First-principles data

[WC] orthorhombic ordered Mg0.5Zn0.5S0.5Se0.5 (I2_12_12_1) (remark: doubtful: it includes the strain energy of another functional's geometry): energy of mixing from Zn2SSe and Mg2SSe in the P-4m2 structure = 11.04 meV/atom